{"compound": "Cr at the (11-24)[1-100] symmetric tilt grain boundary in hcp Ru", "system": "one solute atom per 0.65 nm²", "method": "r2SCAN meta-GGA", "remark": "only its sign was checked against measurements; the host has moments that may be an artifact", "free-surface minus interface segregation energy per solute atom (Rice-Wang, negative = embrittling), with the most stable site on either fracture surface [eV]": -0.44, "change in the Griffith work of interfacial separation due to the solute (most stable site on either fracture surface) [J/m²]": -0.11}
{"compound": "Y segregated at the Σ5 (210)[001] symmetric tilt grain boundary in bcc Mo", "system": "one solute per 0.89 nm² of boundary area", "method": "RPBE", "remark": "only its sign in r2SCAN was checked against measurements", "free-surface minus interface segregation energy per solute atom (Rice-Wang, negative = embrittling), with the most stable site on either fracture surface [eV]": -1.90}